First-principles data

compound	space group	system	functional	remark	result	experiment
Cu2CdSiTeS3	Cm	-	r2SCAN meta-GGA	-	net magnetization 0.00 μB/atom	-
K2Ni3Se4	Fddd	temperature: 600, doping: 19	scattering in proportion to the density of states in r²SCAN with spin-orbit coupling	-	Seebeck coefficient at 600 K and an electron concentration of 10¹⁹ cm⁻³ (scattering rate proportional to the DOS) -470 uV/K; Seebeck coefficient α at n_h = 10¹⁹ cm⁻³ and T = 600 K with relaxation time τ ∝ 1/DOS 473 uV/K	-
ScIn2S4	C2/m	-	r2SCAN meta-GGA	-	volume per atom 23.1 Å³/atom	-
CsYHgSe3	Cmcm	(0 1 0) surface plane	r2SCAN meta-GGA	-	surface energy per unit area 0.22 J/m^2	-
LuCrO4	I41/amd	-	r²SCAN+U	-	mass density 6.39 g/cc; E_compound − E_competing phases -7 meV atom⁻¹	-
Ti3Mn	Immm	-	r²SCAN+rVV10, with independent particles	-	film k at 365 nm 3.43; film refractive index at 365 nm 2.93	-
SiO2	I-42d	-	r²SCAN+rVV10	-	net magnetization 0.00 μB/atom	-
wolframite-type MnMoO4	-	-	r²SCAN+U with independent particles and r²SCAN+U's gap, at long wavelengths	-	static birefringence Δn (IPA) 0.321; long-wavelength refractive index (IPA) 2.63	MnMoO4 (C2/m): refractive index = 2.11 (mean index, strongly birefringent)
ordered CdTe0.2S0.8	I-4m2	-	HSE06+D3	-	theoretical bandgap 1.44 eV	CdTe0.2S0.8 (alloy, wurtzite, P63mc): optical gap = 2.0 eV (film, direct allowed transition, optical transmission)
NaCl-type PaN	-	-	r2SCAN meta-GGA	-	mass density 13.46 g/cc; E_compound − E_competing phases -160 meV atom⁻¹; cohesive energy 7.32 eV/atom; electronic DOS g(E_F) 0.55 per eV per atom	-
IrSb6O12	R-3	-	r²SCAN+rVV10	-	phonon mean free path at 50% cumulative lattice thermal conductivity at 300 K (BTE, r2SCAN) 18.1 nm; relative weight of four-phonon processes in the scattering of heat-conducting phonons at 300 K (r2SCAN Boltzmann transport) 5.0 %	-
Sc6Mg2N	Fm-3m	-	r2SCAN meta-GGA	-	formation energy per atom -0.48 eV/atom	-
TaWCo6	P-6m2	-	r2SCAN meta-GGA	-	mass density 12.71 g/cc; E_compound − E_competing phases 56 meV atom⁻¹; cohesive energy 5.53 eV/atom; electronic DOS g(E_F) 0.53 per eV per atom	-
orthorhombic PdS2	Pbca	-	r²SCAN+rVV10	-	mass density 4.95 g/cc; E_compound − E_competing phases -30 meV atom⁻¹; cohesive energy 3.88 eV/atom	density = 4.91 g/cm³
YScS3	Pnma	-	r²SCAN, averaged at 300 K, over all directions	-	avg. m_h* 0.64 m₀	-
Y2Si2O7	P21/m	(0 1 2) surface plane	r2SCAN meta-GGA	-	surface energy per unit area 1.22 J/m^2	-
ScNi	Pm-3m	-	r²SCAN+DMFT at 600 K with a fixed double counting	with mostly assumed scattering	paramagnetic PF (DMFT, 600 K) 0.0 μW/(cm K²); paramagnetic-state electron thermal conductivity at 600 K from dynamical mean-field theory 82.9 W/m·K	-
LuGaBr	P-3m1	-	r2SCAN meta-GGA	-	mass density 7.05 g/cc; E_compound − E_competing phases 16 meV atom⁻¹; cohesive energy 4.11 eV/atom; electronic DOS g(E_F) 0.10 per eV per atom	-
Pd21Ge8	I41/a	-	r²SCAN, with independent particles	-	film k at 248 nm 1.89; film refractive index at 248 nm 1.67	-
B6As	R-3m	-	r²SCAN+rVV10 with the gap of HSE06, with independent particles	-	film k at 365 nm 0.00; film refractive index at 365 nm 2.99	-
ThGeO4	I41/a	(1 0 3) surface plane	r2SCAN meta-GGA	-	surface energy per unit area 1.24 J/m^2	-
Zr6Tc5Au	Immm	-	r2SCAN meta-GGA	-	mass density 9.52 g/cc; E_compound − E_competing phases -19 meV atom⁻¹; cohesive energy 6.22 eV/atom; electronic DOS g(E_F) 0.52 per eV per atom	-
Zr9Pt11	I4/m	-	r²SCAN, for the best-conducting or the mean polarisation	above a zero of ε1 at 1.66 eV that is too damped to count	lowest plasmon energy for the most conductive or the average polarisation 13.11 eV	-
Pr3Be4Si4	Immm	-	r2SCAN meta-GGA	4f moments left out	net magnetization 0.00 μB/atom	-